1. chalcopyrite cadmium germanium phosphide (I-42d), Co_Cd, substitution level 1/10: DFT (PBEsol) calculated ε(lowest unoccupied) − ε(highest occupied) 0.000 eV
2. La2Pd3NiGa2 (P3m1), Sr substituting for La (14-fold site), 1 in 8: r2SCAN meta-GGA electronic DOS in a window of about ±0.4 eV centered on the Fermi energy 0.553 states/eV per atom